{"compound": "PtPd2Ag6", "space_group": "C2/m", "method": "EAM (force field)", "bulk modulus [GPa]": 138}